DFT-r2SCAN predicts that Ca5Ge3F [I4/mcm] has a nearest neighbours (Ca–F) of 2.32 Å, a nearest neighbours (Ge–Ge) of 2.54 Å and a nearest neighbours (Ca–Ge) of 3.08 Å.

DFT-r2SCAN predicts that Pd7MgAs2 [I4/mmm] has a nearest neighbours (Pd–As) of 2.46 Å, a nearest neighbours (Mg–Pd) of 2.81 Å and a nearest neighbours (Pd–Pd) of 2.81 Å.